Crystal & Symmetry & System & Theory & Remark & Result \\
\hline
Sb2SSeTe & P1 & neutral vacancy on the selenium sublattice (V(Se)) (site 1 of 3), 30-atom supercell, referenced to the pure elements & HSE06+D3(BJ) & doubtful: it includes the strain energy of another functional's geometry & energy of formation 1.2 eV \\
Ge2SbSe3 & P2_1/m & - & rVV10 & - & heat of formation -0.1 eV/atom \\
Sb2TaVO8 & Cm & - & r2SCAN & - & hole conductivity effective mass (directional harmonic mean) 3.380 m0 \\
Mn2Fe2Co & R3m & - & PBEsol & - & near-Fermi-level density of states (DOS, window half-width ≈ 0.2 eV) 1.544 states/eV per atom; isotropic shear modulus μ (Hill approximation) 167.9 GPa; VRH Young's modulus 426.7 GPa; elastic stiffness constant C11 572.9 GPa; elastic stiffness constant C12 211.6 GPa; elastic stiffness constant C13 146.9 GPa \\
Ti2GeN & R-3m & - & PBEsol & - & softest optical mode frequency at q = 0 (negative if unstable) 123.3 1/cm \\
La2PdAs & Cmcm & (001) facet, 6.5 Å thick layer & HSEsol & - & theoretical electronic band gap 0.0 eV \\
Fe3O4 & Amm2 & Sc substituting for Fe (site 1 of 2), 1 in 18 & r²SCAN+rVV10 & - & substitution energy -5.9 eV \\
Hf2Se3Te & P3m1 & neutral Te-on-Se antisite (site 6 of 6), 36-atom cell, from the pure elements & r²SCAN+D3(BJ) & - & energy of formation 0.9 eV \\
Li2BaSrSb2 & P-3m1 & (11-20) facet, 9.7 Å thick layer & r²SCAN+D3(BJ)-ATM & - & E_vac − E_VBM 3.5 eV \\
Co3CuS8 & R-3 & Ir substituting for Co, 1 in 6 & r2SCAN & - & near-Fermi-level density of states (DOS, window half-width ≈ 0.4 eV) 0.323 states/eV per atom; spin polarisation near the Fermi level 63.98 %; net spin magnetisation per cell 3.999 μ_B; largest local spin magnetic moment μ_spin 1.027 μ_B \\
CdHg2Zn2Se5 & I-4m2 & - & Stillinger-Weber (force field) & - & softest optical mode frequency at q = 0 (negative if unstable) 40.36 1/cm \\
CsSc2F7 & Cmmm & scandium-site titanium (Ti(Sc)), 1 of 8 replaced & DSH & doubtful & theoretical largest energy gap near the Fermi level 8.270 eV \\
MgHg4SeTe4 & Imm2 & (100) surface, 4.6 Å film & r2SCAN & - & average nearest-neighbor distance 2.707 Å; extent of the slab's atomic coordinates along the surface normal 2.880 Å; shortest interatomic distance 2.572 Å \\
L12 NbRu3 & Pm-3m & ruthenium-site hafnium (Hf(Ru)), 1 of 24 replaced & WC & - & near-Fermi-level density of states (DOS, window half-width ≈ 0.4 eV) 1.078 states/eV per atom \\
rock-salt GaTe & - & tellurium-site nitrogen (N(Te)), 1 of 16 replaced & r²SCAN+D3(BJ)-ATM+SOC & - & near-Fermi-level density of states (DOS, window half-width ≈ 0.4 eV) 0.367 states/eV per atom \\
Ta2Rh5Ni & Pbam & neutral vacancy on the nickel sublattice (V(Ni)), supercell of 32 atoms & PBEsol & - & near-Fermi-level density of states (DOS, window half-width ≈ 0.4 eV) 0.667 states/eV per atom \\